Simulation summary

compound & symmetry & case & theory & remark & net spin moment of the cell [μB] & largest spin moment on one atom [μB] \\
\hline
γ-lithium metaaluminate & - & point defect Vac$_{Al}^{0}$, periodic cell with 32 atoms & PBEsol & - & 3 & 0.512 \\
rhombohedral C$_2$TlV & No. 160 & point defect Va$_{C}^{0}$ (3-fold site), periodic cell with 28 atoms & PBE & doubtful: the moment doesn't fit the electron count, so bands are partly filled on this k-mesh & 1.053 & 0.232 \\
trigonal Ga$_4$SSe$_3$ & No. 156 & point defect As$_{S}$, 1 out of 4 & PBE+D3(BJ) & doubtful: the moment doesn't fit the electron count, so bands are partly filled on this k-mesh & 0.555 & 0.047 \\
rhombohedral YAlO$_3$ (yttrium monoaluminate) & No. 146 & point defect Li$_{i}^{0}$, periodic cell with 40 atoms & PBE & - & 1 & 0.261 \\
rhombohedral CrSiTe$_3$ (chromium silicon tritelluride) & No. 148 & point defect I$_{Te}$, 1 out of 18 & PBE+D3(BJ) & doubtful: the moment doesn't fit the electron count, so bands are partly filled on this k-mesh & 17.87 & 3.006 \\
SnSSe & P-3m1 & Ta substituting for Sn, under -0.8% of biaxial strain in the (0001) plane (on the ordered crystal's own axes), 12.5% Ta & LDA & doubtful & 0.000 & 0.000 \\
trigonal Cd$_5$MgTe$_6$ & No. 156 & point defect Cu$_{Cd}$ (site 4 of 5), 1 out of 15 & PBEsol & doubtful & 0.330 & 0.065 \\
trigonal AlInN$_2$ & No. 156 & point defect Hg$_{Al}$ (site 1 of 3), 1 out of 9 & revPBE & doubtful: a missing or small moment may come from starting with too little spin, or none & 0.000 & 0.000 \\